Simulation summary

We ran LAK on Al5AsSb4 [Cm] and found that its volume is 29 Å3/atom.
We ran MACE-MPA-0 (machine-learned potential) on the neutral Li interstitial in Al1 Ga2 In1 O6 [Cm] (pure-element reservoirs, 30-atom supercell) and found that its ΔE_f is -0.6 eV.